Calculated properties

Rh (space group Fm-3m), cleavage through a sheet of La on Rh sites in the (111) plane, 4.0 La per nm² or 1 per 4 primitive cells of the plane, neutral cell, cut between atomic planes 2.19 Å apart by r²SCAN+rVV10 on r²SCAN geometries (remark: the same calculation in r2SCAN missed its lab check; r2SCAN probably overstates the clean faces' magnetism) => segregation energy per La atom from the bulk to the relaxed fracture surface (negative for an embrittler) -3.14 eV, relative change in relaxed work of separation with respect to the pure crystal -37.8 %